{"formula": "Ca2Pt4Ge3P", "sg": "P-4m2, #115", "xc": "DFT (r2SCAN)", "E_form [eV atom⁻¹]": -0.8}